Calculated properties

Task: estimate the r2SCAN+rVV10 result for orthorhombic diantimony triselenide(100) surface (terminated by Se over Sb).
Answer: surface formation energy 0.21 J/m2

Q: What does r2SCAN+rVV10 give for MgMnSe2(112) surface (P-4m2, tetragonal) (terminated by MgMnSe2 over MgMnSe2)?
A: The surface formation energy is 0.64 J/m2.

Q: What does r²SCAN give for cubic ZrPt3(100) surface (terminated by a half layer of Pt over ZrPt)?
A: The surface formation energy is 2.27 J/m2.

Task: estimate the r²SCAN result for the (103) surface of Y4In2O (I4/mmm) (ending in half a plane of Y over In).
Answer: surface formation energy 1.19 J/m2

Task: estimate the r²SCAN result for the (001) surface plane of hafnium digermanide (HfGe2) (Cmcm, orthorhombic) (terminated by HfGe2 over HfGe2).
Answer: surface formation energy 1.15 J/m2

Task: estimate the r²SCAN result for 2H-copper aluminum dioxide(10-11) surface (terminated by a half layer of Al over O).
Answer: surface formation energy 1.77 J/m2

Q: What does r²SCAN give for YRuB2(100) surface (Pnma, orthorhombic) (terminated by Ru over 2 B)?
A: The surface formation energy is 2.24 J/m2.

Task: estimate the r²SCAN result for LaPd2In(10-10) surface (P63/mmc, hexagonal) (terminated by a half layer of In over LaPd2).
Answer: surface formation energy 1.17 J/m2

Task: estimate the r²SCAN result for the (100) surface of Nb3Si (I-4) (ending in Nb over Si).
Answer: surface formation energy 2.54 J/m2

Q: What does r²SCAN give for NbNiAs(210) surface (Pnma, orthorhombic) (terminated by As over Nb)?
A: The surface formation energy is 1.49 J/m2.

Task: estimate the r2SCAN+rVV10 result for LaScC(001) surface (Pmmn, orthorhombic) (terminated by La over C).
Answer: surface formation energy 0.57 J/m2

Task: estimate the r²SCAN result for La2C2Cl(001) surface (C2/c, monoclinic) (terminated by a half layer of Cl over La).
Answer: surface formation energy 0.98 J/m2